Computed values

Task: estimate the self-consistent phonons (a learned potential corrected by r²SCAN+rVV10, on DFT's structure as the potential relaxed it when warm) result for KIrSe2 (R-3m) (temperature: 300).
Answer: static frequency of the softest supercell mode at 300 K from SCPH with an r2SCAN-corrected MLIP 34 cm-1, static ω of the softest cell-doubling phonon (T = 300 K, SCPH, r²SCAN-corrected ML potential) 34 cm-1, lowest static optical phonon frequency at Γ (SCPH, r²SCAN-corrected potential, 300 K) 104 cm-1, static ω of the lowest optical phonon at Γ (if polar, T = 300 K, SCPH, r²SCAN-corrected ML potential) 104 cm-1, anharmonicity score σ^A at 300 K from SCPH using an r2SCAN+rVV10-corrected MLIP 0.19 and volume at 300 K from SCPH with an r2SCAN-corrected machine-learned potential 22.74 Å3/atom